compound & space group & case & theory & remark & substitution energy [eV] \\
\hline
GeSi12C & R3m & Ga substituting for Ge, 1 in 4 & HSE06 & doubtful: it includes the strain energy of another functional's geometry & 0.74 \\
trigonal Zr$_2$Pt$_2$Se$_7$Te & #156 & Ta$_{\mathrm{Zr}}$ center (site 1 of 2), 1-in-6 replacement & HSE06+D3(BJ) & doubtful: it includes the strain energy of another functional's geometry & 2.58 \\
rhombohedral Rh$_3$S$_8$ & #148 & P$_{\mathrm{S}}$ center (4-fold site), 1-in-24 replacement & r²SCAN & - & -1.14 \\
monoclinic Ti$_3$SiO$_8$ & #8 & Hf$_{\mathrm{Ti}}$ center (5-fold site), 1-in-9 replacement & r²SCAN+D3(BJ)-ATM & doubtful: it includes the strain energy of another functional's geometry & -0.42 \\
L12 TiPd$_3$ & #221 & Pt$_{\mathrm{Ti}}$ center, 1-in-8 replacement & GGA-PBEsol & - & 2.34 \\
monoclinic InGaN$_2$ & #6 & Zn$_{\mathrm{In}}$ center (site 2 of 3), 1-in-6 replacement & HSE06 & - & 1.59 \\
Hg2Zn2STe3 & Cm & Cd substituting for Zn (next to 4 Te), 1 in 8 & SG4 & doubtful: it includes the strain energy of another functional's geometry & 0.19 \\
hexagonal Au$_2$Ag$_7$ & #189 & Pt$_{\mathrm{Ag}}$ center (11-fold site), 1-in-21 replacement & rVV10 & doubtful: it includes the strain energy of another functional's geometry & -0.05 \\
Pt2Se3Te & C2/m & Cr substituting for Pt (next to 5 Se and 1 Te), 1 in 12 & r²SCAN+rVV10 & - & -0.77 \\
monoclinic Ir$_3$PtGe$_4$ & #6 & Al$_{\mathrm{Ge}}$ center (next to 4 Ir and 2 Pt), 1-in-16 replacement & r²SCAN & - & -0.61 \\
rhombohedral CaC$_6$ & #166 & Zr$_{\mathrm{Ca}}$ center, 1-in-8 replacement & r²SCAN & doubtful & 1.29 \\
monoclinic Ta$_2$RuSi$_2$ & #12 & Cu$_{\mathrm{Ru}}$ center, 1-in-6 replacement & GGA-PBEsol & - & 2.21 \\
rhombohedral SrY$_2$Al$_9$ & #166 & Ba$_{\mathrm{Sr}}$ center, 1-in-4 replacement & r²SCAN & - & 0.11 \\
stannite Cu$_2$ZnGeSe$_4$ & #121 & Ti$_{\mathrm{Cu}}$ center, 1-in-8 replacement & PET-OMat-S (machine-learned potential) & - & -0.35 \\
Cu3Au-type Ni$_3$In & - & Sb$_{\mathrm{In}}$ center, 1-in-8 replacement & optB86b-vdW & doubtful: it includes the strain energy of another functional's geometry & -0.57 \\
rhombohedral MgGd$_3$O & #166 & Zn$_{\mathrm{Mg}}$ center, 1-in-6 replacement & r²SCAN & - & -0.26 \\
monoclinic Na$_4$MgSi$_2$Se$_6$ & #5 & Sb$_{\mathrm{Si}}$ center, 1-in-4 replacement & PET-OMat-S+D3(BJ) (machine-learned potential) & - & 1.91 \\
hexagonal Y$_2$PtSi$_3$ & #191 & Zr$_{\mathrm{Y}}$ center (next to 12 Si), 1-in-8 replacement & PET-MAD-S 1.6 (machine-learned potential) & - & 0.70 \\
tetragonal Ga$_4$PAs$_3$ & #115 & N$_{\mathrm{P}}$ center, 1-in-4 replacement & r²SCAN & - & 1.41 \\
monoclinic Sr$_2$Zn$_2$As$_3$ & #12 & Ag$_{\mathrm{Zn}}$ center (site 1 of 2), 1-in-12 replacement & HSE06 & - & 0.93 \\
rock-salt ZrN & - & Re$_{\mathrm{Zr}}$ center, 1-in-16 replacement & GGA-PBEsol & - & 5.12 \\
Nb2VMo & F-43m & Hf substituting for V, 1 in 8 & r²SCAN+SOC & - & 0.40 \\
triclinic Cu$_2$ZnSnSSe$_3$ & #1 & In$_{\mathrm{Sn}}$ center, 1-in-4 replacement & MS1 & doubtful: it includes the strain energy of another functional's geometry & -0.39 \\
trigonal Ni$_2$AuSe$_3$ & #164 & Pt$_{\mathrm{Ni}}$ center (6-fold site), 1-in-12 replacement & GGA-PBEsol & - & -0.04 \\